cubic CrN, (001) slab, 6.1 Å thick film by TM (remark: not the ground state) -> vacuum work function 3.9 eV
Hf3S2SeTe3, neutral Se vacancy in a sheet, 36-atom cell by r2SCAN+D3(BJ) (remark: doubtful) -> vacuum work function 4.4 eV
In3PSb2 (P-3m1), (11-20) surface, 6.0 Å film by DFT (r2SCAN) -> vacuum work function 4.2 eV
cubic ZnCuLaMg (F-43m), (110) slab, 7.3 Å thick film by vdW-DF -> vacuum work function 2.6 eV
tetragonal Cu5Au4Pt (P4/mmm), (101) slab, 11.0 Å thick film by DFT (r2SCAN) -> vacuum work function 4.9 eV
orthorhombic Ga2IrSc (Cmcm), (110) slab, 3.8 Å thick film by hybrid DFT (HSE06) -> vacuum work function 3.9 eV
BiSnNi, film with its surfaces parallel to the (11-20) planes, about 8 Å thick, orientation given in the ordered crystal's axes, with indium in place of the outermost tin by vdW-DF-cx -> vacuum work function 4.3 eV
PtCo2, film with its surfaces parallel to the (110) planes, approximately 7 Å thick, {100} in cubic notation, with rhodium replacing the outermost cobalt by PBEsol+SOC -> vacuum work function 5.3 eV
trigonal Sn4InCu2Au (P-3m1), (11-20) slab, 10.8 Å thick film by DFT (r2SCAN) -> vacuum work function 4.4 eV
Mn2Rh3Sb (P-3m1), (10-10) surface, 3.8 Å film by DFT (r2SCAN) -> vacuum work function 4.3 eV
tetragonal Ag2RuSc3 (P4/mmm), (110) slab, 6.9 Å thick film by hybrid DFT (HSE06) -> vacuum work function 3.6 eV
PdCu2Al (F-43m), (110) surface, 6.3 Å film by DFT (r2SCAN) -> vacuum work function 4.8 eV
hexagonal In3CuCa3Si2 (P-62m), (10-10) slab, 18.7 Å thick film by DFT (PBEsol) -> vacuum work function 3.1 eV
tetragonal NbTi2Sb (P4/mmm), (110) slab, 4.9 Å thick film by r2SCAN+SOC -> vacuum work function 4.3 eV
hexagonal GaAgV4C2 (P-6m2), (11-20) slab, 4.3 Å thick film by hybrid DFT (HSE06) -> vacuum work function 3.9 eV
BaSr2Au6, (10-10) film, about 7 Å thick ({11-20} on the underlying hexagonal axes), with Ag for the outermost Au by DFT (r2SCAN) -> vacuum work function 3.5 eV